Calculated properties

- CsCl-type BePd: DFT (PBE) (remark: doubtful) mean Fermi velocity 5.549 10⁵ m/s
- LiPb (P-6m2): DFT (PBEsol) (remark: doubtful) mean Fermi velocity 11.19 10⁵ m/s
- Cu (Fm-3m): PBE+D3(BJ) (remark: doubtful) mean Fermi velocity 11.00 10⁵ m/s
- L12 PtFe<sub>3</sub>: DFT (PBEsol) (remark: doubtful) mean Fermi velocity 2.997 10⁵ m/s